TaPd2Ni (P4/mmm), under biaxial strain of -3.6% in the (001) plane, other dimensions fixed by r2SCAN+rVV10 => mean density of states in a window of roughly ±0.2 eV centred on EF 1.183 states/eV per atom, mean Fermi speed 2.200 10⁵ m/s, spin polarisation near the Fermi level 40.08 %, largest atomic spin magnetic moment 0.276 μ_B, ΔE vs. the undeformed cell 67.17 meV atom⁻¹, mean in-plane stress σ∥ (positive = tensile) -23.20 GPa
La2Ir2Au (Immm) by HSE03 => mean density of states in a window of roughly ±0.2 eV centred on EF 0.547 states/eV per atom
Ru2NiAl3 (P4/mmm) by OFR2 => mean density of states in a window of roughly ±0.2 eV centred on EF 0.562 states/eV per atom
CuAl2-type Ta2Ni (I4/mcm) by BEEF-vdW => mean density of states in a window of roughly ±0.2 eV centred on EF 1.021 states/eV per atom
RuGaGe (F-43m) by r²SCAN => mean density of states in a window of roughly ±0.2 eV centred on EF 0.544 states/eV per atom, mean Fermi speed 7.259 10⁵ m/s
TiMo7 (P4/mmm), -1% biaxial strain in the (001) plane by r2SCAN+rVV10 => mean density of states in a window of roughly ±0.2 eV centred on EF 0.476 states/eV per atom, ΔE vs. the undeformed cell 4.970 meV atom⁻¹, mean in-plane stress σ∥ (positive = tensile) -5.258 GPa
β-MoB2 (R-3m), at 10 GPa by HSE12s => mean density of states in a window of roughly ±0.2 eV centred on EF 0.249 states/eV per atom
HfRh2Ni (P4/mmm) by HSE => mean density of states in a window of roughly ±0.2 eV centred on EF 0.676 states/eV per atom, mean Fermi speed 4.352 10⁵ m/s, Voigt–Reuss–Hill shear modulus 114.7 GPa, E_Hill 294.1 GPa, elastic stiffness constant C11 337.3 GPa, elastic stiffness constant C12 161.8 GPa